wet chemical oxidation of the Si-Si bond of Si(OH)3-SiH2F (Si cluster model) with aqueous H2O2, 3 further explicit waters, etchant at 1 mol/L, multistep oxidation by ωB97M-V/SMD//B3LYP-D4 (remark: this method missed its lab check) → gas-phase electronic part of the Gibbs energy barrier at 25 °C 0.4 kJ/mol, continuum solvation part of the Gibbs energy barrier at 25 °C 13.8 kJ/mol, zero-point part of the Gibbs energy barrier at 25 °C -0.1 kJ/mol, thermal enthalpy part of the Gibbs energy barrier at 25 °C -0.1 kJ/mol, entropic (-TΔS) part of the Gibbs energy barrier at 25 °C 51.7 kJ/mol